Relaxed structures from a DFT study of interstitial Be at the Sb core of the 90° Shockley partial in GaSb (F-43m)

They can include metastable forms and reference structures, such as a clean host or a free molecule. Learned potentials proposed many of the starting structures, and made any amorphous part.

The defect in the dipole's cell (BeGa288Sb288, charge -1, net moment 0.9 μB), relaxed in r2SCAN:
577
Lattice="21.2393 -21.3152 0.0118 23.7565 21.3152 -0.032 0 0 17.3492" pbc="T T T"
Sb 22.122 -18.213 0.02
Ga 24.595 -17.315 0.017
Sb 24.485 -14.659 0.011
Sb 16.972 -14.649 0.016
Ga 19.479 -13.758 0.018
Ga 26.949 -13.727 0.003
Sb 11.877 -11.119 0.019
Sb 19.439 -11.095 0.012
Sb 26.908 -11.089 -0.001
Ga 21.947 -10.213 0.007
Sb 21.971 -7.554 0.009
Ga 16.976 -6.653 0.001
Ga 24.476 -6.662 0.004
Ga 31.885 -6.748 0.005
Ga 9.305 -6.629 0.016
Sb 31.921 -4.122 -0.001
Sb 39.196 -4.053 0.028
Sb 9.216 -3.962 0.021
Sb 17.096 -3.991 -0.004
Sb 24.582 -4.004 0.008
Ga 4.157 -3.108 0.02
Ga 19.646 -3.114 0.002
Ga 27.085 -3.103 0.001
Sb 19.993 -0.465 0.002
Sb 41.359 -0.468 0.025
Sb 27.35 -0.449 0.003
Ga 1.259 0.447 0.044
Ga 22.505 0.454 -0.011
Sb 38.352 3.041 0.014
Sb 22.847 3.101 -0.002
Sb 15.516 3.233 -0.001
Ga 33.052 3.846 0.029
Ga 25.375 4.002 -0.001
Ga 40.84 4.004 0.002
Ga 17.994 4.056 -0.001
Sb 33.091 6.557 -0.007
Sb 18.067 6.688 -0.001
Sb 25.499 6.661 -0.004
Ga 28.024 7.54 -0.001
Ga 35.623 7.493 -0.004
Ga 20.551 7.569 -0.007
Sb 20.574 10.217 -0.005
Sb 28.064 10.204 -0.005
Ga 15.612 11.053 0.01
Ga 23.063 11.108 -0.011
Ga 30.584 11.085 0.003
Sb 15.585 13.687 0.041
Sb 23.026 13.763 -0.012
Sb 30.558 13.757 -0.008
Ga 18.044 14.618 -0.001
Ga 25.519 14.651 -0.013
Sb 25.418 17.309 -0.016
Ga 20.407 18.189 -0.002
Ga 34.416 -3.327 0.051
Sb 34.46 -0.705 0.092
Sb 3.795 -0.451 0.105
Ga 8.603 0.429 0.081
Ga 38.833 0.387 0.166
Ga 14.941 0.675 0.341
Ga 12.655 0.665 1.343
Sb 13.225 -3.867 2.005
Sb 11.876 3.156 2.025
Sb 30.629 -11.093 2.141
Ga 13.171 -6.557 2.095
Ga 15.851 -3.05 2.144
Sb 30.998 -0.496 2.131
Ga 7.034 4.055 2.124
Ga 14.287 4.15 2.131
Ga 9.419 7.595 2.097
Sb 18.393 -18.203 2.191
Ga 20.878 -17.3 2.19
Sb 20.753 -14.646 2.182
Sb 28.192 -14.621 2.154
Ga 15.653 -13.807 2.185
Ga 23.244 -13.76 2.176
Sb 15.648 -11.117 2.173
Sb 23.197 -11.104 2.173
Ga 33.132 -10.276 2.154
Ga 10.622 -10.177 2.189
Ga 18.17 -10.216 2.183
Ga 25.686 -10.206 2.172
Sb 33.117 -7.653 2.153
Sb 25.705 -7.555 2.17
Sb 10.634 -7.477 2.179
Sb 18.203 -7.542 2.189
Ga 20.729 -6.665 2.181
Ga 28.199 -6.675 2.157
Ga 35.58 -6.747 2.22
Sb 5.463 -3.974 2.197
Sb 20.847 -4.001 2.19
Sb 28.29 -4.022 2.158
Ga 30.787 -3.156 2.165
Ga 23.37 -3.1 2.178
Ga 38.011 -3.054 2.184
Ga 7.969 -3.025 2.232
Sb 37.38 -0.494 2.181
Sb 16.4 -0.434 2.245
Sb 23.647 -0.445 2.193
Ga 18.89 0.443 2.203
Ga 26.169 0.466 2.171
Ga 42.565 0.462 2.171
Sb 34.309 2.962 2.221
Sb 4.599 3.098 2.175
Sb 19.145 3.098 2.17
Sb 26.615 3.103 2.167
Ga 36.967 3.831 2.178
Ga 21.64 4 2.17
Ga 29.195 3.965 2.168
Sb 36.885 6.545 2.161
Sb 29.288 6.638 2.165
Sb 21.762 6.658 2.164
Sb 14.351 6.761 2.163
Ga 31.844 7.477 2.181
Ga 16.848 7.563 2.167
Ga 24.262 7.559 2.164
Sb 16.856 10.195 2.173
Sb 24.306 10.219 2.161
Sb 31.87 10.179 2.166
Ga 19.332 11.096 2.163
Ga 26.811 11.112 2.161
Sb 19.294 13.741 2.163
Sb 26.791 13.775 2.16
Ga 21.771 14.638 2.158
Ga 29.3 14.675 2.164
Sb 21.667 17.287 2.156
Ga 24.136 18.19 2.152
Sb 23.82 20.85 2.168
Sb 35.591 -4.114 2.265
Ga 33.515 0.396 2.335
Ga 5.096 0.456 2.258
Sb 7.685 -0.36 2.42
Sb 12.664 -0.382 3.873
Ga 12.075 -2.979 4.227
Ga 38.846 0.396 4.171
Ga 10.674 4.11 4.226
Sb 16.979 -14.655 4.346
Sb 24.483 -14.657 4.346
Ga 19.485 -13.762 4.348
Ga 26.96 -13.766 4.338
Sb 19.447 -11.102 4.344
Sb 26.907 -11.12 4.335
Ga 14.389 -10.17 4.33
Ga 21.954 -10.217 4.342
Ga 29.389 -10.247 4.316
Sb 21.984 -7.558 4.341
Sb 29.381 -7.616 4.324
Sb 14.405 -7.475 4.304
Ga 31.88 -6.835 4.318
Ga 24.485 -6.658 4.337
Sb 31.884 -4.222 4.311
Sb 24.6 -4.003 4.336
Sb 39.216 -4.043 4.328
Ga 27.106 -3.109 4.328
Sb 27.36 -0.456 4.333
Sb 41.376 -0.461 4.322
Ga 29.866 0.41 4.303
Sb 38.356 3.045 4.334
Sb 15.433 3.102 4.277
Sb 22.855 3.105 4.34
Sb 8.207 3.227 4.327
Ga 17.921 3.98 4.331
Ga 25.383 4.01 4.332
Ga 40.845 4 4.318
Sb 18.037 6.634 4.331
Sb 10.658 6.739 4.251
Sb 25.511 6.673 4.33
Ga 20.524 7.536 4.33
Ga 35.627 7.49 4.331
Ga 13.131 7.605 4.332
Ga 28.036 7.562 4.325
Sb 13.123 10.227 4.333
Sb 20.561 10.189 4.327
Sb 28.088 10.234 4.325
Ga 15.619 11.059 4.339
Ga 23.049 11.092 4.33
Ga 30.614 11.132 4.324
Sb 15.6 13.688 4.35
Sb 23.017 13.747 4.328
Sb 30.624 13.823 4.323
Ga 18.056 14.628 4.33
Ga 25.507 14.639 4.327
Sb 25.398 17.295 4.325
Ga 20.428 18.196 4.324
Sb 22.132 -18.207 4.359
Ga 24.606 -17.307 4.357
Sb 11.879 -11.121 4.352
Ga 16.949 -6.615 4.356
Ga 9.389 -6.508 4.356
Sb 17.034 -3.942 4.368
Sb 9.415 -3.796 4.361
Ga 34.309 -3.289 4.433
Ga 4.126 -3.121 4.355
Ga 19.605 -3.091 4.355
Sb 3.775 -0.46 4.362
Sb 19.946 -0.442 4.439
Ga 15.146 0.43 4.393
Ga 1.267 0.456 4.35
Ga 22.481 0.457 4.39
Sb 30.428 3.037 4.35
Ga 33.065 3.845 4.403
Sb 33.095 6.555 4.373
Ga 8.796 0.661 4.691
Sb 33.874 -0.687 4.835
Ga 11.075 0.652 5.7
Sb 31.255 -0.645 6.278
Sb 37.774 -0.475 6.405
Sb 11.821 3.142 6.374
Ga 9.431 7.581 6.44
Sb 18.375 -18.207 6.527
Ga 20.866 -17.309 6.529
Sb 20.746 -14.651 6.522
Sb 28.191 -14.611 6.522
Ga 15.704 -13.753 6.51
Ga 23.24 -13.766 6.518
Sb 15.673 -11.08 6.495
Sb 23.193 -11.108 6.514
Sb 30.634 -11.097 6.482
Ga 10.623 -10.179 6.518
Ga 18.193 -10.202 6.51
Ga 25.683 -10.213 6.502
Ga 33.122 -10.24 6.511
Sb 25.703 -7.562 6.506
Sb 33.116 -7.615 6.512
Sb 10.632 -7.481 6.522
Sb 18.226 -7.539 6.505
Ga 35.606 -6.784 6.532
Ga 20.749 -6.66 6.508
Ga 28.198 -6.693 6.496
Ga 13.165 -6.561 6.493
Sb 5.437 -4.009 6.513
Sb 20.871 -4.002 6.506
Sb 28.272 -4.049 6.498
Sb 13.21 -3.868 6.483
Ga 30.766 -3.232 6.461
Ga 7.93 -3.054 6.51
Ga 23.398 -3.101 6.507
Ga 37.983 -3.141 6.485
Sb 23.726 -0.451 6.526
Ga 26.235 0.47 6.513
Ga 42.568 0.459 6.49
Sb 4.599 3.114 6.517
Sb 19.117 3.089 6.508
Sb 26.613 3.114 6.503
Ga 14.304 4.01 6.463
Ga 21.627 3.991 6.502
Ga 29.171 3.995 6.486
Ga 37.055 3.967 6.504
Ga 7.046 4.069 6.524
Sb 36.954 6.64 6.496
Sb 14.33 6.66 6.482
Sb 21.754 6.652 6.501
Sb 29.28 6.661 6.498
Ga 16.818 7.528 6.494
Ga 24.258 7.548 6.498
Ga 31.822 7.527 6.506
Sb 16.846 10.167 6.499
Sb 24.302 10.207 6.498
Sb 31.861 10.211 6.499
Ga 19.326 11.072 6.493
Ga 26.808 11.094 6.495
Sb 19.299 13.719 6.485
Sb 26.78 13.755 6.493
Ga 21.771 14.639 6.497
Ga 29.287 14.645 6.488
Sb 21.674 17.294 6.493
Ga 24.145 18.201 6.498
Sb 23.858 20.867 6.509
Sb 35.581 -4.157 6.559
Ga 15.8 -3.009 6.559
Sb 7.348 -0.437 6.617
Ga 4.871 0.453 6.566
Ga 18.646 0.451 6.595
Sb 34.532 3.033 6.568
Sb 16.049 -0.348 6.745
Ga 35.302 0.454 6.751
Sb 11.07 -0.415 8.208
Sb 14.441 -7.521 8.64
Sb 39.216 -4.087 8.637
Ga 11.712 -3.009 8.555
Sb 27.534 -0.452 8.61
Ga 30.129 0.436 8.552
Ga 38.886 0.403 8.608
Sb 30.473 3.083 8.625
Ga 10.687 4.09 8.56
Sb 10.647 6.717 8.608
Ga 13.13 7.567 8.647
Ga 18.059 14.589 8.649
Sb 22.131 -18.209 8.7
Ga 24.603 -17.308 8.695
Sb 24.493 -14.651 8.687
Sb 16.974 -14.646 8.687
Ga 19.482 -13.755 8.691
Ga 26.958 -13.715 8.679
Sb 11.882 -11.107 8.691
Sb 19.444 -11.091 8.686
Sb 26.922 -11.073 8.674
Ga 14.404 -10.2 8.667
Ga 21.953 -10.207 8.682
Ga 29.413 -10.202 8.651
Sb 29.429 -7.558 8.665
Sb 21.984 -7.546 8.683
Ga 24.493 -6.653 8.677
Ga 31.923 -6.7 8.678
Ga 9.305 -6.627 8.691
Ga 16.978 -6.65 8.676
Sb 31.969 -4.055 8.668
Sb 9.214 -3.961 8.697
Sb 17.097 -3.988 8.671
Sb 24.614 -3.993 8.679
Ga 4.161 -3.11 8.699
Ga 19.646 -3.109 8.677
Ga 27.128 -3.093 8.667
Sb 19.994 -0.461 8.68
Sb 41.393 -0.467 8.66
Ga 1.28 0.452 8.739
Ga 22.507 0.457 8.67
Sb 38.354 3.044 8.674
Sb 8.269 3.108 8.663
Sb 22.849 3.105 8.674
Sb 15.514 3.234 8.674
Ga 33.08 3.904 8.672
Ga 25.378 4.007 8.67
Ga 40.846 4.006 8.67
Ga 17.99 4.06 8.673
Sb 33.1 6.597 8.662
Sb 18.064 6.692 8.669
Sb 25.499 6.665 8.671
Ga 28.024 7.541 8.67
Ga 35.633 7.511 8.658
Ga 20.548 7.572 8.668
Sb 13.122 10.195 8.654
Sb 20.574 10.218 8.668
Sb 28.064 10.206 8.67
Ga 15.617 11.033 8.668
Ga 23.063 11.108 8.666
Ga 30.584 11.086 8.674
Sb 15.598 13.66 8.68
Sb 23.029 13.761 8.665
Sb 30.558 13.758 8.667
Ga 25.522 14.651 8.665
Sb 25.422 17.308 8.665
Ga 20.415 18.184 8.656
Ga 34.473 -3.269 8.772
Sb 3.809 -0.451 8.791
Ga 8.601 0.429 8.76
Ga 14.934 0.677 9.018
Sb 34.97 -0.679 9.16
Ga 12.65 0.665 10.022
Sb 37.565 -0.646 10.638
Sb 13.225 -3.866 10.68
Sb 11.874 3.156 10.702
Sb 28.191 -14.62 10.83
Sb 15.65 -11.113 10.846
Sb 23.204 -11.099 10.847
Sb 30.625 -11.093 10.818
Ga 33.12 -10.269 10.834
Ga 25.693 -10.197 10.847
Sb 33.105 -7.643 10.842
Sb 25.72 -7.545 10.844
Ga 28.216 -6.66 10.834
Ga 13.171 -6.555 10.77
Sb 28.318 -4.005 10.837
Ga 38.009 -3.252 10.821
Ga 23.387 -3.093 10.842
Ga 30.824 -3.146 10.848
Ga 15.851 -3.049 10.818
Sb 31.103 -0.49 10.812
Sb 23.713 -0.443 10.835
Ga 26.269 0.456 10.787
Ga 42.542 0.464 10.832
Sb 19.143 3.104 10.844
Sb 26.634 3.103 10.826
Ga 36.942 3.846 10.826
Ga 21.639 4.006 10.843
Ga 29.211 3.957 10.827
Ga 7.033 4.056 10.802
Ga 14.285 4.149 10.807
Sb 29.297 6.635 10.829
Sb 36.887 6.558 10.825
Sb 21.759 6.662 10.84
Sb 14.351 6.758 10.839
Ga 9.417 7.595 10.772
Ga 16.848 7.56 10.84
Ga 24.261 7.56 10.839
Sb 16.857 10.189 10.842
Sb 24.304 10.219 10.839
Sb 31.87 10.19 10.839
Ga 19.331 11.093 10.838
Ga 26.811 11.11 10.837
Sb 19.292 13.739 10.835
Sb 26.79 13.773 10.838
Ga 21.768 14.636 10.833
Ga 29.3 14.672 10.841
Sb 21.66 17.287 10.826
Ga 24.129 18.191 10.828
Sb 23.802 20.851 10.845
Sb 18.393 -18.201 10.861
Ga 20.88 -17.298 10.866
Sb 20.754 -14.644 10.856
Ga 15.657 -13.803 10.855
Ga 23.246 -13.755 10.852
Ga 10.624 -10.173 10.863
Ga 18.173 -10.212 10.856
Sb 10.635 -7.474 10.854
Sb 18.208 -7.538 10.862
Ga 35.603 -6.863 10.881
Ga 20.735 -6.66 10.852
Sb 35.597 -4.255 10.922
Sb 5.463 -3.976 10.877
Sb 20.86 -3.996 10.859
Ga 7.968 -3.027 10.911
Sb 16.398 -0.432 10.917
Ga 18.886 0.449 10.876
Ga 5.099 0.456 10.945
Sb 34.287 3.017 10.884
Sb 4.6 3.098 10.854
Ga 31.844 7.494 10.851
Sb 7.687 -0.362 11.101
Ga 33.561 0.45 11.063
Sb 12.664 -0.383 12.549
Ga 12.076 -2.98 12.902
Sb 41.285 -0.468 12.948
Ga 38.719 0.425 12.889
Ga 10.672 4.109 12.901
Sb 10.656 6.737 12.925
Sb 22.13 -18.207 13.035
Ga 24.605 -17.304 13.033
Sb 16.97 -14.662 13.019
Sb 24.485 -14.653 13.021
Ga 19.479 -13.768 13.022
Ga 26.963 -13.757 13.013
Sb 11.882 -11.117 13.025
Sb 19.445 -11.105 13.018
Sb 26.915 -11.108 13.01
Ga 14.392 -10.167 13.004
Ga 21.952 -10.218 13.014
Ga 29.398 -10.224 12.992
Sb 21.985 -7.558 13.012
Sb 29.401 -7.586 13.004
Sb 14.408 -7.472 12.978
Ga 31.894 -6.752 13.007
Ga 24.487 -6.654 13.007
Ga 16.952 -6.613 13.028
Ga 9.39 -6.51 13.033
Sb 31.925 -4.122 13.026
Sb 39.213 -4.061 13.025
Sb 24.606 -3.998 13.004
Sb 17.039 -3.94 13.038
Sb 9.416 -3.798 13.037
Ga 4.119 -3.121 13.032
Ga 19.611 -3.088 13.022
Ga 27.113 -3.099 13.001
Sb 3.759 -0.461 13.04
Sb 27.393 -0.446 12.988
Ga 29.906 0.435 12.973
Ga 1.244 0.453 13.031
Ga 22.508 0.454 13.032
Sb 15.434 3.101 12.951
Sb 22.861 3.104 13.006
Sb 30.432 3.06 13.028
Sb 38.321 3.071 12.988
Sb 8.207 3.225 13.003
Ga 17.92 3.985 13.007
Ga 25.391 4.002 12.997
Ga 40.838 3.99 12.987
Sb 18.035 6.639 13.009
Sb 25.514 6.667 12.999
Ga 20.522 7.54 13.008
Ga 35.632 7.496 13.002
Ga 13.129 7.603 13.005
Ga 28.041 7.552 12.996
Sb 13.12 10.223 13.005
Sb 20.556 10.195 13.008
Sb 28.09 10.226 12.998
Ga 15.625 11.026 13.02
Ga 23.046 11.093 13.007
Ga 30.614 11.131 13.003
Sb 15.609 13.646 13.036
Sb 23.01 13.75 13.006
Sb 30.624 13.821 13.001
Ga 18.054 14.608 13.011
Ga 25.502 14.639 13.003
Sb 25.389 17.295 13.001
Ga 20.416 18.193 12.991
Ga 34.411 -3.313 13.081
Sb 19.965 -0.44 13.096
Ga 15.147 0.429 13.067
Ga 33.053 3.889 13.065
Sb 33.092 6.586 13.05
Sb 34.561 -0.689 13.195
Ga 8.799 0.661 13.37
Ga 11.077 0.653 14.376
Sb 11.822 3.143 15.048
Ga 14.306 4.009 15.137
Ga 9.428 7.58 15.112
Sb 18.356 -18.212 15.201
Ga 20.853 -17.317 15.2
Sb 20.737 -14.659 15.196
Sb 28.189 -14.612 15.196
Ga 23.232 -13.773 15.192
Ga 15.709 -13.75 15.188
Sb 15.674 -11.079 15.17
Sb 23.185 -11.116 15.187
Sb 30.631 -11.1 15.155
Ga 10.624 -10.183 15.196
Ga 18.193 -10.202 15.184
Ga 25.673 -10.221 15.176
Ga 33.117 -10.24 15.18
Sb 25.684 -7.573 15.18
Sb 33.107 -7.616 15.185
Sb 10.634 -7.484 15.198
Sb 18.225 -7.539 15.178
Ga 35.609 -6.822 15.213
Ga 20.747 -6.661 15.179
Ga 28.175 -6.706 15.172
Ga 13.167 -6.562 15.168
Sb 35.595 -4.204 15.233
Sb 28.234 -4.067 15.181
Sb 5.435 -4.011 15.186
Sb 20.868 -4.004 15.175
Sb 13.214 -3.869 15.157
Ga 30.711 -3.22 15.184
Ga 37.985 -3.171 15.199
Ga 7.929 -3.056 15.184
Ga 23.394 -3.104 15.175
Ga 15.804 -3.01 15.231
Sb 30.941 -0.599 15.155
Sb 23.716 -0.454 15.183
Sb 37.878 -0.496 15.206
Ga 42.475 0.446 15.161
Ga 4.869 0.451 15.236
Ga 26.219 0.473 15.164
Sb 4.598 3.112 15.19
Sb 19.12 3.089 15.18
Sb 26.609 3.114 15.176
Sb 34.526 3.078 15.224
Ga 21.632 3.986 15.172
Ga 29.166 3.993 15.177
Ga 37.064 3.987 15.197
Ga 7.043 4.068 15.198
Sb 21.756 6.649 15.173
Sb 14.331 6.658 15.155
Sb 29.278 6.658 15.175
Sb 36.956 6.654 15.174
Ga 16.819 7.528 15.178
Ga 24.261 7.543 15.17
Ga 31.819 7.525 15.195
Sb 16.844 10.169 15.194
Sb 24.302 10.203 15.17
Sb 31.861 10.209 15.18
Ga 19.321 11.08 15.177
Ga 26.809 11.089 15.168
Sb 19.286 13.73 15.182
Sb 26.779 13.752 15.166
Ga 21.759 14.646 15.173
Ga 29.285 14.644 15.163
Sb 21.656 17.303 15.172
Ga 24.129 18.204 15.171
Sb 23.797 20.865 15.173
Be 33.263 -0.564 15.286
Sb 7.345 -0.439 15.29
Ga 18.66 0.449 15.259
Sb 16.059 -0.349 15.415
Ga 35.491 0.582 15.355
Sb 11.073 -0.414 16.881
Ga 11.713 -3.009 17.228
Ga 10.688 4.091 17.234
Ga 14.4 -10.208 17.344
Ga 29.398 -10.226 17.325
Sb 29.396 -7.591 17.337
Sb 14.439 -7.527 17.315
Ga 29.865 0.428 17.306
Sb 8.271 3.108 17.336
Sb 30.419 3.05 17.327
Sb 10.648 6.719 17.281
Ga 13.132 7.566 17.317
Sb 13.124 10.194 17.321
